r²SCAN molecular dynamics predicts that the recoil ejection of O from the surface of surface obtained by adding 9.1 O atoms per nm² to bare Cu(111) (kick along the outward normal to the O atom, which has 4 O-Cu bonds to the surface and lies 1.45 Å below the highest atom, 0.66 nm² cell at 0 K) (remark: this method missed its lab check on differences between elements' cohesive energies; from the kinematics of one elastic head-on hit from behind, so not a sputtering threshold) has a minimum He ion energy needed to transfer the threshold recoil energy of 11.1 eV, a minimum Ne ion energy needed to transfer the threshold recoil energy of 7.22 eV, a minimum Ar ion energy needed to transfer the threshold recoil energy of 8.72 eV, a minimum Kr ion energy needed to transfer the threshold recoil energy of 13.2 eV, a minimum Xe ion energy needed to transfer the threshold recoil energy of 18.4 eV and a threshold electron energy for knock-on ejection of 49.5 keV.